First-principles data

We ran r2SCAN meta-GGA on the (010) surface of TaNiP in Pnma (5.3 Å film) and found that its average distance from each atom to its closest neighbor is 2.329 angstrom, its vertical distance between the film's topmost and bottommost nuclei is 3.836 angstrom and its minimum interatomic distance is 2.214 angstrom.
We ran r2SCAN meta-GGA on HfPd₂Cu (110) in P4/mmm, #123 (d_slab = 7.1 Å) and found that its average distance from each atom to its closest neighbor is 2.657 angstrom, its vertical distance between the film's topmost and bottommost nuclei is 4.753 angstrom and its minimum interatomic distance is 2.605 angstrom.
When Y₅RhAu₄ (101) in P4/mmm, #123 (d_slab = 10.3 Å) is calculated with r2SCAN meta-GGA, the average distance from each atom to its closest neighbor is 2.913 angstrom, the vertical distance between the film's topmost and bottommost nuclei is 9.748 angstrom and the minimum interatomic distance is 2.677 angstrom.
We ran r2SCAN meta-GGA on the (100) surface of CsCu5Se3 in Pmma (14.9 Å film) and found that its average distance from each atom to its closest neighbor is 2.513 angstrom, its vertical distance between the film's topmost and bottommost nuclei is 14.32 angstrom and its minimum interatomic distance is 2.253 angstrom.
When the (100) surface of PdZrSb2 in P4/nmm (6.3 Å film) is calculated with r2SCAN meta-GGA, the average distance from each atom to its closest neighbor is 2.791 angstrom, the vertical distance between the film's topmost and bottommost nuclei is 4.939 angstrom and the minimum interatomic distance is 2.599 angstrom.
We ran r2SCAN meta-GGA on ordered Hf₀.₅Zr₀.₅Ge (010) in Pmc2₁, #26 (d_slab = 16.0 Å) and found that its average distance from each atom to its closest neighbor is 2.670 angstrom, its vertical distance between the film's topmost and bottommost nuclei is 15.22 angstrom and its minimum interatomic distance is 2.580 angstrom.
When Rb₂NaLaF₆ (100) in I4/m, #87 (d_slab = 6.3 Å) is calculated with GGA-PBEsol, the average distance from each atom to its closest neighbor is 2.286 angstrom, the vertical distance between the film's topmost and bottommost nuclei is 6.062 angstrom and the minimum interatomic distance is 2.130 angstrom.
When Ni₅Ga₂Si (100) in I4/mmm, #139 (d_slab = 7.3 Å) is calculated with r2SCAN meta-GGA, the average distance from each atom to its closest neighbor is 2.378 angstrom, the vertical distance between the film's topmost and bottommost nuclei is 6.044 angstrom and the minimum interatomic distance is 2.295 angstrom.
When Fe₄Co₃PtNi₂ (010) in Amm2, #38 (d_slab = 3.6 Å) is calculated with GGA-PBEsol, the average distance from each atom to its closest neighbor is 2.404 angstrom, the vertical distance between the film's topmost and bottommost nuclei is 2.309 angstrom and the minimum interatomic distance is 2.340 angstrom.
We ran GGA-PBEsol on HfCoPt₂ (100) in I4/mmm, #139 (d_slab = 5.8 Å) and found that its average distance from each atom to its closest neighbor is 2.714 angstrom, its vertical distance between the film's topmost and bottommost nuclei is 3.848 angstrom and its minimum interatomic distance is 2.706 angstrom.
When Mo₃MnAl₂C₂ (11-20) in P3m1, #156 (d_slab = 4.4 Å) is calculated with GGA-PBEsol, the average distance from each atom to its closest neighbor is 2.149 angstrom, the vertical distance between the film's topmost and bottommost nuclei is 3.269 angstrom and the minimum interatomic distance is 1.884 angstrom.
When Sr₂P (10-11) in R-3m, #166 (d_slab = 11.2 Å) is calculated with r2SCAN meta-GGA, the average distance from each atom to its closest neighbor is 2.953 angstrom, the vertical distance between the film's topmost and bottommost nuclei is 8.750 angstrom and the minimum interatomic distance is 2.888 angstrom.